compound & case & theory & remark & switching energy barrier [meV per 4-atom cell] \\
\hline
2D SnTe (monolayer, SnS prototype) & at +2% strain along the zigzag axis with the other axis held, uniform polarization reversal at fixed lattice & r2SCAN+rVV10 & not checked against measurements & 5.07 \\